Calculated properties

crystal & case & functional & remark & result \\
\hline
gaseous Fe(OAc)2 & name: bis(acetato)iron & G0W0@ωB97X-D3(BJ)//ωB97X-D3(BJ) & not checked against measurements & binding energy of occupied level 1, counted from the highest, with levels of like energy grouped 8.8 eV; binding energy of occupied level 2, counted from the highest, with levels of like energy grouped 10.4 eV; binding energy of occupied level 3, counted from the highest, with levels of like energy grouped 11.1 eV; binding energy of occupied level 4, counted from the highest, with levels of like energy grouped 11.2 eV; binding energy of occupied level 5, counted from the highest, with levels of like energy grouped 11.3 eV; binding energy of occupied level 6, counted from the highest, with levels of like energy grouped 11.4 eV \\
gaseous GeCl2 & name: germanium dichloride & G0W0@ωB97X-D3(BJ)//ωB97X-D3(BJ) & - & binding energy of occupied level 1, counted from the highest, with levels of like energy grouped 10.5 eV; binding energy of occupied level 2, counted from the highest, with levels of like energy grouped 11.5 eV; binding energy of occupied level 3, counted from the highest, with levels of like energy grouped 11.9 eV; binding energy of occupied level 4, counted from the highest, with levels of like energy grouped 12.7 eV; binding energy of occupied level 5, counted from the highest, with levels of like energy grouped 13.6 eV; binding energy of occupied level 6, counted from the highest, with levels of like energy grouped 17.3 eV \\
gaseous Mo(CO)2(CNMe) & name: dicarbonyl(methyl isocyanide)molybdenum & G0W0@ωB97X-D3(BJ)//ωB97X-D3(BJ) & not checked against measurements & binding energy of occupied level 1, counted from the highest, with levels of like energy grouped 6.9 eV; binding energy of occupied level 2, counted from the highest, with levels of like energy grouped 7.0 eV; binding energy of occupied level 3, counted from the highest, with levels of like energy grouped 7.3 eV; binding energy of occupied level 4, counted from the highest, with levels of like energy grouped 12.1 eV; binding energy of occupied level 5, counted from the highest, with levels of like energy grouped 13.2 eV; binding energy of occupied level 6, counted from the highest, with levels of like energy grouped 13.2 eV \\
gaseous SbO2F & name: fluorodioxoantimony & G0W0@ωB97X-D3(BJ)//ωB97X-D3(BJ) & - & binding energy of occupied level 1, counted from the highest, with levels of like energy grouped 12.1 eV \\